tetragonal Ni2BaAs2 [I4/mmm]
functional: DFT-r2SCAN
bulk modulus K: 70 GPa

Ru2WB [C2/m]
functional: DFT-r2SCAN
bulk modulus K: 333 GPa

LuB3O6 [C2]
functional: DFT-r2SCAN
bulk modulus K: 63 GPa

MoV3O8 [Cmmm]
functional: DFT-r2SCAN
bulk modulus K: 233 GPa

Be3Sc5B12 [P-6m2]
functional: DFT-PBE
bulk modulus K: 184 GPa

K2PtTe2 [Immm]
functional: r2SCAN+rVV10
bulk modulus K: 28 GPa

Os2Ru4Nd3P6 [I4/mmm]
functional: DFT-r2SCAN
bulk modulus K: 154 GPa

PdTl2Te2 [Pbam]
functional: r2SCAN+rVV10
bulk modulus K: 35 GPa

U2O3Cl4 [C2/m]
functional: r2SCAN+rVV10
bulk modulus K: 41 GPa

LiPd6B [R-3]
functional: DFT-r2SCAN
bulk modulus K: 144 GPa

HgGd [Pm-3m]
functional: DFT-r2SCAN
bulk modulus K: 68 GPa

CdAu2Sc [Fm-3m]
functional: DFT-r2SCAN
bulk modulus K: 114 GPa